Within r2SCAN+D4, Ag2Hg3I8 (P-42m) is found to have a formation energy of -0.31 eV per atom.
Cs$_7$Th$_6$ICl$_{30}$ (#148) was studied in r2SCAN+rVV10, where its net spin moment equals 0.00 μ_B/atom.
Within DFT (r2SCAN), Eu$_2$Rh$_5$B$_4$ (#69) is found to have a bulk modulus of 176 GPa.
Within DFT (r2SCAN), Ba2HfTiO6 (P4mm) is found to have a formation energy of -3.53 eV per atom.
BeIn$_2$S$_4$ (#7) (nonmagnetic calculation) was studied in DFT (r2SCAN), where its formation energy equals -0.86 eV per atom.
MoB3P5 (P3m1) was studied in DFT (r2SCAN), where its mean atomic volume equals 13.2 A^3/atom.
Within DFT (r2SCAN), NaMn$_3$B$_2$O$_9$ (#12) (remark: the magnetic order is undecided) is found to have a net spin moment of 0.53 μ_B/atom.
Cs4EuAl2Te6 (C2/m) was studied in DFT (PBE), where its calculated bandgap equals 0.49 eV.
Ni5Al3Si2 (P4/mmm) was studied in DFT (PBE), where its net spin moment equals 0.00 μ_B/atom.
Within DFT (PBE), CuNiF$_6$ (#148) is found to have a calculated bandgap of 0.00 eV.
Within DFT (r2SCAN), LiBaTaO$_4$ (#129) is found to have a mean atomic volume of 13.4 A^3/atom.
Within DFT (r2SCAN), LaBC$_5$ (#109) is found to have a mean atomic volume of 10.6 A^3/atom.
AgBiO$_2$ (#11) was studied in hybrid DFT (HSE06), where its mean atomic volume equals 18.5 A^3/atom.
GdRh$_2$Si$_2$ (#139) was studied in r2SCAN+rVV10, where its net spin moment equals 0.00 μ_B/atom.
Within DFT (PBE), Mg$_2$TaN$_3$ (#44) is found to have a formation energy of -1.07 eV per atom.
Within DFT (r2SCAN), Rb$_3$Ru$_2$O$_8$ (#166) is found to have a theoretical density of 4.06 g/cc, a decomposition energy (negative if stable) of -28 meV atom⁻¹, an atomization energy per atom of 4.28 eV per atom and a DOS at the Fermi level of 0.74 per eV per atom.